4H-silicon carbide (space group P6₃mc, no. 186), Ge substitutional on C, polytype 4H, site C_h, q = +1, unpaired electrons: 1, N_def = 1E20 cm^-3, carrier scattering excluded, direction-averaged by r2SCAN + T-matrix and Boltzmann transport (remark: this method missed its lab check on dopants that give free carriers; the defect's scattering is probably a little low; leaves out scattering by the defect's spin or reorientation; rough, as its electronic state depends on the k-points) => reduction of the lattice thermal conductivity at 300 K 65 %, added thermal resistivity at 300 K 4.4 m K/kW